NaSrVF6 (P312), neutral F vacancy, 27-atom cell, from the pure elements by PBEsol -> formation energy E_f 5.52 eV
GaAl2N3 (No. 119), neutral vacant N site (Va_N) (next to 2 Al and 2 Ga), 54-atom supercell, referenced to the pure elements by r²SCAN -> formation energy E_f 5.26 eV
LaRhAl5 (No. 123), neutral H interstitial (H_i), 28-atom supercell, referenced to the pure elements by HSE06 (remark: doubtful: it includes the strain energy of another functional's geometry) -> formation energy E_f 0.15 eV
ScV2Ga4 (I4/mmm), neutral Ga vacancy, 28-atom cell, from the pure elements by r2SCAN+D3(BJ)-ATM -> formation energy E_f 2.58 eV
Sr5Cu2O8 (I4/mmm), neutral N interstitial, 45-atom cell, from the pure elements by r2SCAN+D4 -> formation energy E_f 2.88 eV
ZrRhPdAu (No. 47), neutral vacant Au site (Va_Au), 32-atom supercell, referenced to the pure elements by HSE06 (remark: doubtful: it includes the strain energy of another functional's geometry) -> formation energy E_f 1.77 eV
RuCuAl6 (No. 10), neutral Cu antisite on the Ru site (Cu_Ru), 32-atom supercell, referenced to the pure elements by PET-OMAD-S (machine-learned potential) -> formation energy E_f 1.03 eV
GeTe, neutral vacant Te site (Va_Te) in a sheet, supercell of 36 atoms, under germanium-rich conditions by SevenNet-0 (machine-learned potential) -> formation energy E_f 0.53 eV
Cu2NiSnO4 (No. 10), neutral O self-interstitial (O_i), 32-atom supercell, referenced to the pure elements by r²SCAN -> formation energy E_f -0.55 eV
Y6RhIn2 (No. 189), neutral Xe interstitial (Xe_i), 27-atom supercell, referenced to the pure elements by PBEsol -> formation energy E_f 3.90 eV
BaPtIrGe2 (No. 119), neutral vacant Ge site (Va_Ge), 25-atom supercell, referenced to the pure elements by PBEsol -> formation energy E_f 1.85 eV
Zr5P2Se4 (No. 12), neutral vacant Se site (Va_Se) (6-fold site), 33-atom supercell, referenced to the pure elements by PET-OMAD-S (machine-learned potential) (remark: doubtful: it includes the strain energy of another functional's geometry) -> formation energy E_f 4.02 eV